monolayer of MoS2, then modified (S replaced by O: 2.9 per nm²), recoil ejection of MoO2 from the surface, kick along the outward normal to the group MoO2 as a whole with ligands that it shared with its neighbours, which has 4 Mo-S and 4 O-Mo bonds to the surface and whose Mo lies 1.66 Å below the highest atom, 1.40 nm² cell at 0 K, one trajectory after a recoil of 19.18 eV
functional: r2SCAN molecular dynamics
force pulling the MoO2 back (at 122.3 fs): 1.55 eV/Å
force pulling the MoO2 back (at 154.09 fs): 0.41 eV/Å
force pulling the MoO2 back (at 190.76 fs): 1.82 eV/Å
force pulling the MoO2 back (at 241.93 fs): -0.09 eV/Å
force pulling the MoO2 back (at 298.08 fs): 0.11 eV/Å
force pulling the MoO2 back (at 354.88 fs): 0.38 eV/Å